First-principles data

PBEsol gives Si: the Si(001) surface with 1 B, 1 P, 1 Si and 1 H added, structure 84a567 a relative energy (starting structure = 0) of -2.49 eV.
PBEsol gives HfO2: monoclinic HfO2 with 1 C and 2 F added, structure e1b417 a relative energy (starting structure = 0) of -2.65 eV.